Sc3CAs (Cmcm) was studied in PBEsol, where its V/N equals 17 Å3/atom.
Mg3BeGe4P8 (C2, no. 5) was studied in HSE06, where its V/N equals 21 Å3/atom.